Calculated properties

Q: What does WC give for Ga2CS (space group I-42d, No. 122)?
A: The energy of formation is -0.15 eV per atom.